- orthorhombic ordered In0.5Al0.5P0.5Sb0.5 in P222_1: PET-MAD-S 1.6 (machine-learned potential) elastic Debye temperature 277.7 K